Computed values

m-HfO<sub>2</sub>, magnesium incorporated on the hafnium sublattice (Mg<sub>Hf</sub>), q = +1, 1 unpaired spin by r2SCAN -> Mg displacement from the ideal lattice site 0.42 Å